First-principles data

| compound | symmetry | system | functional | remark | result |
|---|---|---|---|---|---|
| amorphous InGaZnO_x (In/Ga/Zn molar ratio 1/1/4) | - | Zn atom (bonded to 4 O; 3.64 Å from the defect) at an O vacancy with one H 3.0 Å away (charge -1; as H on metal; the missing O was bonded to 1 In and 2 Zn; the metals nearest to the vacant site are In at 1.5 Å, Zn at 1.7 Å, Zn at 2.6 Å, Ga at 3.1 Å and Zn at 3.1 Å) | HSE06 on r2SCAN geometries | such values missed their lab check; a learned potential made the glass; metals trap two of the electrons, and in HSE06 such forms are almost never as stable as charge +1 | nuclear quadrupole coupling constant C_Q of ⁶⁷Zn 24.7 MHz |
| amorphous InGaZnO$_{4}$ | - | O atom (bonded to 1 In, 1 Ga and 2 Zn; 3.64 Å from the defect) at an O vacancy with one H 2.3 Å away (charge +1; as H on metal; the missing O was bonded to 1 In, 1 Ga and 2 Zn; the metals nearest to the vacant site are Ga at 2.0 Å, Zn at 2.2 Å, Zn at 2.4 Å, In at 3.0 Å and Ga at 3.1 Å) | LAK on r2SCAN geometries | such values missed their lab check; a learned potential made the glass | NQCC C_Q for ¹⁷O 3.03 MHz |
| AuSn | P6$_{3}$/mmc, #194 | cleavage along the (10$\bar{1}$0) plane, isotypic with NiAs, fracture between layers 1.26 Å apart, Sn exposed on both fracture faces | r2SCAN+rVV10 on r2SCAN geometries | not checked against measurements | relaxed work of separation W$_{sep}$ in the 1×1 surface cell (both surfaces combined) 1.611 J/m2; unrelaxed cleavage energy (total for both faces) 1.727 J/m2; peak cohesive stress in unrelaxed cleavage, approximated by the stress at r2SCAN's peak-stress opening 9.91 GPa |
| reaction AlCpCl* → Al(Cp)* + Cl* on Al-terminated D023-ZrAl3(110) | - | - | r2SCAN+rVV10//rev-vdW-DF2 | the same calculation in rev-vdW-DF2 missed its lab check | E$_{a}$ from the adsorbed reactant 0.16 eV |